{"formula": "CoH(PF3)4 adsorbed on the H-precovered (10.2 nm⁻²), Co/Si-terminated CoSi(100) surface", "case": "cell cross-section 1.56 nm^2", "xc": "rev-vdW-DF2", "net Bader charge on the adsorbate [e]": -0.09, "work function change on adsorption [eV]": 0.00, "highest harmonic wavenumber of the adsorbate [cm-1]": 1898}
{"formula": "CH3CHOH on (111)-oriented rhodium with a preadsorbed MeCp density of 1.9 × 10¹⁴ cm⁻²", "case": "cell cross-section 1.57 nm^2", "xc": "rev-vdW-DF2", "net Bader charge on the adsorbate [e]": -0.14, "work function change on adsorption [eV]": -0.03, "highest harmonic wavenumber of the adsorbate [cm-1]": 3336}
{"formula": "MoCl5 adsorbed on Si0.5Ge0.5(100), with OH on each dimer's Si and H on its Ge, on alternate sides of the row", "case": "coverage 0.82 per nm², intact", "xc": "r²SCAN+rVV10", "remark": "the gap nearly closes, so it's sensitive to the cell and method; one random arrangement of the alloy", "net Bader charge on the adsorbate [e]": -0.69, "vacuum level shift on adsorption [eV]": 1.48, "magnitude of the adsorbate's Hirshfeld spin moment [μB]": 1.66}
{"formula": "SiCH3 on the (111) surface of platinum", "xc": "rev-vdW-DF2", "net Bader charge on the adsorbate [e]": 1.51, "work function change on adsorption (one adsorbate per 1.29 nm²) [eV]": -0.67, "highest harmonic wavenumber of the adsorbate [cm-1]": 3035}
{"formula": "SiCl4 adsorbed on the CH3-precovered Si-terminated NbSi2(10-12) surface (6.5 CH3/nm²)", "case": "cell cross-section 1.53 nm^2", "xc": "rev-vdW-DF2", "remark": "the surface itself rearranges; may include a further rebuilding of the surface", "net Bader charge on the adsorbate [e]": -0.01, "work function change on adsorption [eV]": -0.01, "highest harmonic wavenumber of the adsorbate [cm-1]": 593}
{"formula": "CH3* on C6H6-precovered Si-terminated t-MoSi2(112) (1.8 C6H6 per nm²)", "case": "cell cross-section 1.65 nm^2", "xc": "rev-vdW-DF2", "remark": "an adsorbed state may be short-lived", "net Bader charge on the adsorbate [e]": -0.65, "work function change on adsorption [eV]": -0.01, "highest harmonic wavenumber of the adsorbate [cm-1]": 3017}
{"formula": "atomic Cl adsorbed on Si-terminated NiSi2(111) precovered with 15.6 Si per nm²", "case": "cell cross-section 1.15 nm^2", "xc": "rev-vdW-DF2", "net Bader charge on the adsorbate [e]": -0.73, "work function change on adsorption [eV]": 0.13, "highest harmonic wavenumber of the adsorbate [cm-1]": 303}
{"formula": "cyclo[C(CH3)N(CH3)SiH2N(CH3)] adsorbed on Ni/Si-terminated NiSi(010) (axes b < a < c)", "xc": "rev-vdW-DF2", "net Bader charge on the adsorbate [e]": -1.10, "work function change on adsorption (one adsorbate per 1.16 nm²) [eV]": -0.93, "highest harmonic wavenumber of the adsorbate [cm-1]": 3015}
{"formula": "C atom adsorbed on the Al-terminated NiAl(100) surface", "xc": "rev-vdW-DF2", "net Bader charge on the adsorbate [e]": -2.65, "work function change on adsorption (one adsorbate per 1.0 nm²) [eV]": 0.02, "highest harmonic wavenumber of the adsorbate [cm-1]": 573}
{"formula": "AlCl3 adsorbed on the CO-precovered (6.6 nm⁻²), Al/Co-terminated CoAl(110) surface", "case": "cell cross-section 0.91 nm^2", "xc": "rev-vdW-DF2", "remark": "the layer rearranges into a higher form than its reference, and a lower one may exist", "net Bader charge on the adsorbate [e]": -0.10, "work function change on adsorption [eV]": 0.28, "highest harmonic wavenumber of the adsorbate [cm-1]": 505}
{"formula": "MoO2(acetylacetonate)2 adsorbed on Mo(321) with an O precoverage of 7.8 nm⁻²", "case": "1.67 nm² cell, acac: acetylacetonate", "xc": "rev-vdW-DF2", "net Bader charge on the adsorbate [e]": -1.07, "work function change on adsorption [eV]": -1.07, "highest harmonic wavenumber of the adsorbate [cm-1]": 3112}
{"formula": "Ru(acac) adsorbed on Al-terminated RuAl(100) precovered with 7.4 Al per nm²", "case": "1.61 nm² cell, acac: acetylacetonate", "xc": "rev-vdW-DF2", "remark": "the surface itself rearranges", "net Bader charge on the adsorbate [e]": -4.82, "work function change on adsorption [eV]": -0.22, "highest harmonic wavenumber of the adsorbate [cm-1]": 3053}
{"formula": "C6H8 (1,3-cyclohexadiene) adsorbed on Ru(0001) precovered by 2.9 CH2CHCH2 per nm²", "case": "1.02 nm² cell, chd: 1,3-cyclohexadiene", "xc": "rev-vdW-DF2", "net Bader charge on the adsorbate [e]": -0.53, "work function change on adsorption [eV]": -0.19, "highest harmonic wavenumber of the adsorbate [cm-1]": 3030}
{"formula": "CHC(C)CH(O)CC on the (100) surface of iridium", "xc": "rev-vdW-DF2", "net Bader charge on the adsorbate [e]": -1.38, "work function change on adsorption (one adsorbate per 1.19 nm²) [eV]": -0.52, "highest harmonic wavenumber of the adsorbate [cm-1]": 3044}
{"formula": "CH adsorbed on Si-terminated Mo3Si(110) with 17.7 × 10¹⁴ atoms/cm² of predeposited Si", "case": "cell cross-section 1.35 nm^2", "xc": "rev-vdW-DF2", "remark": "the surface itself rearranges; an adsorbed state may be short-lived; the search may have missed a lower arrangement of the layer", "net Bader charge on the adsorbate [e]": -1.88, "work function change on adsorption [eV]": -0.10, "highest harmonic wavenumber of the adsorbate [cm-1]": 2998}
{"formula": "Mo(CO)6 adsorbed on Cl-terminated Si(111), with one Cl on each top Si atom", "case": "molecular adsorption, coverage 0.87 nm⁻²", "xc": "r²SCAN+rVV10", "net Bader charge on the adsorbate [e]": -0.01, "vacuum level shift on adsorption [eV]": 0.01}
{"formula": "NF3-adsorbed hydroxylated m-HfO2 (001) surface, 7.6 bridging OH groups/nm²", "case": "molecular adsorption, coverage 0.95 nm⁻²", "xc": "r²SCAN+rVV10", "remark": "at best metastable, as a reacted form is lower in r2SCAN+rVV10", "net Bader charge on the adsorbate [e]": -0.01, "vacuum level shift on adsorption [eV]": -0.15}
{"formula": "SiH3CH3 adsorbate on CoSi2(111) (Si termination) precovered with diisopropyl-diazabutadiene at 0.7 nm⁻²", "case": "1.49 nm² cell, iPr-dad: 1,4-diisopropyl-1,4-diazabutadiene", "xc": "rev-vdW-DF2", "net Bader charge on the adsorbate [e]": -0.04, "work function change on adsorption [eV]": 0.06, "highest harmonic wavenumber of the adsorbate [cm-1]": 3017}